{"formula": "gas-phase protolysis Ru(EtCp)2 + HI → Ru(EtCp)I + EtCpH", "case": "EtCpH: 1-ethylcyclopentadiene", "xc": "PBE0-D3(BJ)//ωB97X-D3(BJ)", "remark": "the same calculation in ωB97M-V missed its lab check on transition metals' reaction enthalpies", "reaction enthalpy at 298 K [kJ/mol]": 165.3}
{"formula": "gas-phase reaction Si(CH3)3(OCH3) + SiH3NHSiH3 → Si(CH3)3(N(SiH3)2) + CH3OH", "case": "second reactant: a molecular model of an imide bridge; surface modeled: silicon nitride", "xc": "CCSD(T)//ωB97X-D3(BJ)", "remark": "not checked against measurements", "reaction enthalpy at 298 K [kJ/mol]": 31.5}
{"formula": "the gas-phase silylation SiH(N(CH3)2)3 + SiH4 → CH3N(CH3)Si(N(CH3)2)(SiH3)N(CH3)CH3 + H2", "xc": "PBE0-D3(BJ)//ωB97X-D3(BJ)", "remark": "not checked against measurements", "reaction enthalpy at 298 K [kJ/mol]": 11.0}
{"formula": "gas-phase reaction O3 → O2 + O", "xc": "r2SCAN+rVV10//PBE0-D3(BJ)", "remark": "not checked against measurements", "reaction enthalpy at 298 K [kJ/mol]": 95.3}
{"formula": "Rh(CH2CHCH2)3 + AlH(CH3)2 → RhH(CH2CHCH2)2 + Al(CH2CHCH2)(CH3)2 (gas-phase ligand exchange)", "xc": "PW6B95-D3(BJ)//ωB97X-D3(BJ)", "remark": "not checked against measurements", "reaction enthalpy at 298 K [kJ/mol]": 4.3}
{"formula": "the gas-phase reaction Si(NHMe)(NMe2)3 → SiH(NMe2)3 + HN=CH2", "xc": "PBE0-D3(BJ)", "remark": "not checked against measurements", "reaction enthalpy at 298 K [kJ/mol]": 186.2, "reaction entropy at 298 K and 1 bar [J/(mol K)]": 166}
{"formula": "gas-phase reaction Zn(OMe)2 + H2O → Zn(OH)(OMe) + MeOH", "xc": "ωB97M(2)//PBE0-D3(BJ)", "remark": "not checked against measurements", "reaction enthalpy at 298 K [kJ/mol]": -6.8}
{"formula": "gas-phase reaction Al(CH3)BrCl → Al(CH3)Br + Cl", "xc": "optB88-vdW//PBE0-D3(BJ)", "remark": "not checked against measurements", "reaction enthalpy at 298 K [kJ/mol]": 471.3}